Simulation summary

We ran r2SCAN ΔSCF on r2SCAN+rVV10 geometries on a surface C atom (bonded to 3 H, and to F of the adsorbate; 0.8 Å above the adsorbate-free surface's top heavy atom) beside reacted F2 (split into CH3F (with CH3 from the slab, with no bond to the surface) and F (on Si)) on α-cristobalite SiO2(101) surface with 4.9 Si-CH3 groups per nm² (coverage 0.61 per nm²) (remark: its lab check passed, but had no case like this; other products may be lower) and found that its C 1s XPS binding energy referred to the vacuum level of the surface before adsorption and calibrated to a single measured peak is 291.99 eV.